We ran TASK on interstitial H near the interface of SiO2 on the polar faces of 4H-SiC (0.6 Å into the amorphous SiO2 from interface 1, the Si face, (0001), of 4H-SiC against SiO2, bonded to 1 Si at charge +1, bonded to 1 Si at charge -1) (remark: one site in one model; the same calculation in HSE06 missed its lab check) and found that its effective correlation energy U (charge 0) is 1.11 eV.

We ran HISS on N_O in a-InGaZnO4 (cooling rate 3 K/ps) (O site, original bond lengths 1.82 Å (Ga), 1.91 Å (Zn), 2.07 Å (In)) (remark: a learned potential made the glass; not checked against measurements, and a related check on crystals missed; a single hole may be bound too weakly; one site in one model) and found that its effective correlation energy U is 1.15 eV.

When interstitial O in amorphous In-Ga-Zn oxide (In:Ga:Zn = 2:3:1) (at a site where it rests at charge 0 as a peroxide ion, with O bonded to Ga at 1.93 Å, Ga at 1.96 Å, and O bonded to Ga at 2.00 Å, Ga at 2.07 Å) is calculated with HSE06 (relaxed in HSE06) (remark: a learned potential made the glass; not checked against measurements, and a related check on crystals missed; one site in one model; includes a lasting rearrangement of the glass), the effective correlation energy U is -1.11 eV.

We ran HISS on an O2 molecule at an interstitial site in amorphous InGaZnO with an In:Ga:Zn ratio of 1:1:4 (cavity-adjacent position occupied in the 0 charge state by spin-triplet O2, with a 2.30 Å Zn–O bond and the second O uncoordinated by metal) (remark: a learned potential made the glass; not checked against measurements, and a related check on crystals missed; one site in one model; includes a lasting rearrangement of the glass) and found that its effective correlation energy U is 0.14 eV.

We ran HSE06 on interstitial H near the interface of amorphous SiO2 on amorphous InGaZnO4 (1.0 Å into the amorphous InGaZnO4 from interface 1, bonded to 1 O at charge +1, bonded to 2 Ga at charge -1) (remark: one site in one model; this method missed its lab check) and found that its effective correlation energy U (charge 0) is -4.19 eV.

When N on O's site in amorphous In-Zn oxide (In:Zn = 5:1) (at an O site originally bonded to Zn at 2.07 Å, In at 2.16 Å, In at 2.19 Å, In at 2.33 Å) is calculated with HISS (remark: a learned potential made the glass; not checked against measurements, and a related check on crystals missed; a single hole may be bound too weakly; one site in one model; includes a lasting rearrangement of the glass), the effective correlation energy U is -0.62 eV.

When an O2 molecule at an interstitial site in amorphous InGaZnO with an In:Ga:Zn ratio of 4:2:3 (at a site beside a void where it rests at charge 0 as a triplet O2 molecule, with O bonded to Zn at 2.35 Å, and O bonded to Zn at 2.41 Å) is calculated with HISS (remark: a learned potential made the glass; not checked against measurements, and a related check on crystals missed; one site in one model), the effective correlation energy U is 0.80 eV.

When one N atom replacing one O atom in a-Ga2O3 (O site, d(Ga–O) = 1.83, 1.90, 1.93 Å in the defect-free cell) is calculated with DD-PBE0 (remark: a learned potential made the glass; not checked against measurements, and a related check on crystals missed; a single hole may be bound too weakly; one site in one model), the effective correlation energy U is 0.40 eV.

We ran HISS on V_O near the SiO2/Si(001) interface, model 3 (within a-SiO2, 5.6 Å beyond interface 1, first shell of 2 Si) (remark: one site in one model; not converged with the cell's size; the same calculation in HSE06 missed its lab check) and found that its effective correlation energy U (charge +1) is -1.54 eV.

We ran TASK on interstitial H near the interface of SiO2 on Si0.75Ge0.25(001) strained to Si (5.4 Å into the amorphous SiO2 from interface 1, bonded to 1 O at charge +1, bonded to 1 Si at charge -1) (remark: one site in one model; its depth differs with its charge; the same calculation in HSE06 missed its lab check) and found that its effective correlation energy U (charge 0) is -0.18 eV.